Simulation summary

compound; system; method; remark; mean Bader charge before the modification (surface Al bonded to 1 Br of the added atoms) [e]; mean Bader charge after the modification (surface Al bonded to 1 Br of the added atoms) [e]; mean length of the intact back bonds to O before the modification (surface Al bonded to 1 Br of the added atoms) [Å]; mean length of the intact back bonds to O after the modification (surface Al bonded to 1 Br of the added atoms) [Å]
initially bare amorphous Al2O3, after replacing 0.9 O per nm² by 2 Br each; 1.11 nm² cell; r²SCAN+rVV10; "a rebuilt layer, which a real surface needn't reach; one patch of a glass that a learned potential made"; 2.57; 2.55; 1.790; 1.796